Simulation summary

Task: estimate the DFT (r2SCAN) result for Cs2Sb2SSe3 in P1.
Answer: ΔH$_{f}$ -0.8 eV atom⁻¹

Q: What does SCAN+rVV10 give for Ti6InGe in P-6m2?
A: The average volume per atom is 17 Å³/atom.